{"compound": "antipolar o-HfO₂ (100) film (Pbca, freestanding, 2 cation layers thick)", "system": "orientation given in the axes of a 10.0 × 5.2 × 5.0 Å cell, both faces clean", "method": "r²SCAN+rVV10", "remark": "not checked against measurements", "cation Bader charge averaged over cation layer 1 on both sides (layer 1 = outermost) [e]": 2.55}
{"compound": "slab model of the tetragonal Hf₀.₅Zr₀.₅O₂ (100) surface (P42/nmc, free-standing, 6 cation layers)", "system": "indices based on a 3.6 × 3.6 × 5.2 Å unit cell, layered Hf/Zr ordering, bare surfaces", "method": "r²SCAN+rVV10", "remark": "not checked against measurements; the film left that phase as it relaxed, and what it became depends on the search", "cation Bader charge averaged over cation layer 1 on both sides (layer 1 = outermost) [e]": 2.61, "cation Bader charge averaged over cation layer 2 on both sides (layer 1 = outermost) [e]": 2.64, "cation Bader charge averaged over cation layer 3 on both sides (layer 1 = outermost) [e]": 2.65}